a silicon dangling bond back-bonded to three nitrogen atoms near the interface of Si3N4 on polar Al0.25Ga0.75N faces (1.0 Å into the amorphous Si3N4 from interface 2, the N face, (000-1), of Al0.25Ga0.75N against Si3N4, total charge 0, reaction: among the atoms of Si• + HCl, a step that breaks N-Si and Si-H and forms N-H and Si-Cl) was studied in RPBE (remark: one path at one site in one model; a more direct path may be much lower; not checked against measurements), where its energy of the transition state relative to the neutral dangling bond alone and HCl in the gas equals 2.21 eV. Within r²SCAN, an As dangling bond backed by one As atom, one Ga atom and one In atom near the Al2O3 interface with the As-terminated (001) face of In0.5Ga0.5As (1.4 Å into the In0.5Ga0.5As from interface 2, the lower As-terminated (001) face of In0.5Ga0.5As against Al2O3, total charge 0, reaction: among the atoms of As• + HCl, a step that breaks As-H and forms As-H) (remark: one path at one site in one model; a more direct path may be much lower; not checked against measurements) is found to have an energy of the transition state relative to the neutral dangling bond alone and HCl in the gas of 0.61 eV. a Si dangling bond (backed by two Ge and one Si) near the interface of HfO2/SiO2 on Si0.75Ge0.25(001) strained to Si (0.6 Å into the Si0.75Ge0.25 from interface 4, the lower (001) face of Si0.75Ge0.25 against SiO2, total charge 0, reaction: Si• + HCl → Si-Cl + H) was studied in RPBE (remark: one path at one site in one model; a route with other bond changes is lower; the released atom ends up bonded, not free; not checked against measurements), where its energy of the transition state relative to the neutral dangling bond alone and HCl in the gas equals 2.29 eV. a C dangling bond (backed by three Si) near the interface of SiO2 on the polar faces of 4H-SiC (0.8 Å into the 4H-SiC from interface 2, the C face, (000-1), of 4H-SiC against SiO2, total charge 0, reaction: among the atoms of C• + HCl, a step that breaks Cl-H and forms Si-Cl and O-H) was studied in RPBE (remark: one path at one site in one model; a more direct path may be much lower; not checked against measurements), where its energy of the transition state relative to the neutral dangling bond alone and HCl in the gas equals 2.52 eV.